HSE06 run on 4H-SiC [P63mc], interstitial C, 4H polytype, charge +1, spin 1/2, about C1 symmetry, nucleus: C with 4 Si at 1.84 to 1.89 Å, 2.79 Å from the atom with the most spin finished: principal ¹³C hyperfine coupling constant of smallest magnitude = 17.7 MHz, intermediate-magnitude principal value of the ¹³C hyperfine tensor = 17.8 MHz, largest-magnitude principal value of the ¹³C hyperfine tensor = 28.9 MHz, core polarisation term of the ¹³C isotropic HFCC = -3.40 MHz
HSE06 run on diamond (carbon), complex formed by a lattice vacancy and a lattice vacancy (VC–VC), charge 0, spin 1, about C2 symmetry, nucleus: C with 3 C at 1.50 to 1.51 Å, 2.64 Å from the atom with the most spin, mean of 2 alike (remark: the ground state is unsure; may be spin-contaminated) finished: principal ¹³C hyperfine coupling constant of smallest magnitude = -35.8 MHz, intermediate-magnitude principal value of the ¹³C hyperfine tensor = -36.5 MHz, largest-magnitude principal value of the ¹³C hyperfine tensor = -89.1 MHz, core polarisation term of the ¹³C isotropic HFCC = 20.9 MHz